Calculated properties

## BaMn2O4 (P21/m)
r2SCAN+U results
rms displacement of O along the a axis at 298 K: 0.073 Å
r.m.s. amplitude of vibration of oxygen parallel to the b axis at 298 K: 0.102 Å
rms displacement of O along c at 298 K: 0.077 Å

## Ba$_{2}$Gd$_{2}$Si$_{4}$O$_{13}$ (C2/c)
r²SCAN results
rms displacement of Ba along the a axis at 298 K: 0.090 Å
r.m.s. amplitude of vibration of barium parallel to the b axis at 298 K: 0.085 Å
rms displacement of Ba along c at 298 K: 0.086 Å
rms displacement of Gd along the a axis at 298 K: 0.069 Å
r.m.s. amplitude of vibration of gadolinium parallel to the b axis at 298 K: 0.073 Å
rms displacement of Gd along c at 298 K: 0.067 Å

## FeCrF$_{6}$ (R$\bar{3}$)
r2SCAN+U results
rms displacement of Fe along c at 298 K: 0.068 Å
√⟨u_⊥c²⟩ of Fe at 298 K: 0.072 Å
rms displacement of Cr along c at 298 K: 0.066 Å
√⟨u_⊥c²⟩ of Cr at 298 K: 0.069 Å
rms displacement of F along c at 298 K: 0.103 Å
√⟨u_⊥c²⟩ of F at 298 K: 0.098 Å

## Ca$_{5}$MnS$_{6}$ (C2/m)
r²SCAN results
rms displacement of S along the a axis at 298 K: 0.089 Å
r.m.s. amplitude of vibration of sulfur parallel to the b axis at 298 K: 0.089 Å
rms displacement of S along c at 298 K: 0.089 Å